Calculated properties

At the r²SCAN+rVV10 level, Pb7 S3 Se4 [No. 12] shows a volume of 28 Å³/atom.
According to AM05, a neutral strontium-on-lanthanum antisite (site 2 of 3) in Au4 La3 Sr1 [No. 123] (32-atom simulation cell, with respect to the elemental phases) (remark: doubtful: it includes the strain energy of another functional's geometry) has a defect formation energy of -0.2 eV.
According to HSE06 hybrid DFT, Ge substituting for Ga (9-fold site) in MnGa5 [I4/mcm] (1 in 20) (remark: doubtful) has a net spin moment of the cell of 11.51 μB.
At the MACE-MPA-0 (machine-learned potential) level, Ba2 S2 Se2 Si1 [No. 11] shows a transverse speed of sound in a polycrystal of 1.377 km/s and an elastic Debye temperature of 149.2 K.
According to r2SCAN meta-GGA, a neutral missing antimony atom in Hf1 Sb1 Te1 [No. 12] (supercell of 30 atoms) has a density of states within about 0.4 eV of the Fermi level of 0.281 states/eV per atom.
At the r2SCAN meta-GGA level, Fe2 Pd5 Pt1 [No. 139] shows an energy of formation of -0.2 eV/atom.
At the HSE06 hybrid DFT level, a Cs2 F6 K1 Rh1(110) slab [No. 225] (film 12.7 angstroms in thickness) shows a calculated smallest direct gap of 4.260 eV.
According to PET-MAD-S 1.6 (machine-learned potential), Bi1 Cs1 Sn1 [No. 186] (remark: without LO-TO splitting) has a top optical phonon of 134 cm-1.
At the r²SCAN+D3(BJ) level, a free-standing 2D crystal of Bi1 Sb1 Se2 Te1 [No. 160] (2L) shows an ionization energy of 5.6 eV.
At the HSE06 hybrid DFT level, thallium-site lead in Cl2 H1 Tl1 [No. 11] (1 in every 8 substituted) (remark: doubtful: it includes the strain energy of another functional's geometry) shows a substitution energy of 1.9 eV.
At the GGA-PBEsol level, the (010) surface of RaS2 [C2/c] (9.6 Å film) shows an electron affinity of 2.6 eV.
At the r2SCAN meta-GGA level, a neutral tantalum-on-cobalt antisite in Co1 Ta1 [No. 194] (supercell of 36 atoms) shows a mean outward shift of the defect site's first shell of neighbours of 0.073 Å and a largest shift of a host atom of 0.190 Å.